PBEsol on HSE06 geometries run on wurtzite AlN (P63mc), O on N's site next to interstitial H, charge +1, spin 1/2, about Cs symmetry, nucleus: Al with 4 N at 1.88 to 1.90 Å, 3.96 Å from the atom with the most spin, mean of 2 alike (remark: this charge is never the stable one; the sign means little, as η is near 1) finished: quadrupole coupling eQVzz/h of ²⁷Al = 1.98 MHz
DD-PBE0 on HSE06 geometries run on α-Al2O3, Fe_i, charge +1, spin 3/2, about Ci symmetry, nucleus: Al with 6 O at 1.84 to 1.98 Å, 3.69 Å from the atom with the most spin, mean of 2 alike finished: quadrupole coupling eQVzz/h of ²⁷Al = -2.72 MHz, net spin on the atom (in its Voronoi cell) = 0.001 electrons